| Compound | Symmetry | Case | Method | Result | expt. |
|---|---|---|---|---|---|
| Zr5Ni3 | P4/mmm | - | PBEsol | lowest optical phonon at the zone centre (negative if imaginary) 51.69 cm⁻¹ | - |
| tetragonal SrPtGe3 | I4mm | - | SevenNet-0 (machine-learned potential) | lowest optical phonon at the zone centre (negative if imaginary) 54.09 cm⁻¹ | - |
| orthorhombic KNbO3 | Amm2 | sheared by +2.25% between the [001] and [100] axes | PBEsol | lowest optical phonon at the zone centre (negative if imaginary) 133.6 cm⁻¹; mean electronic relative permittivity 5.493; long-wavelength refractive index (mean over directions) 2.344 | unstrained KNbO3 (Amm2): electronic permittivity 4.5 (single crystal, at 1060 nm, square of refractive index at 1.06 um), refractive index 2.3 |
| tetragonal Nb2Ag | I4/mmm | - | AM05 | lowest optical phonon at the zone centre (negative if imaginary) 113.0 cm⁻¹ | - |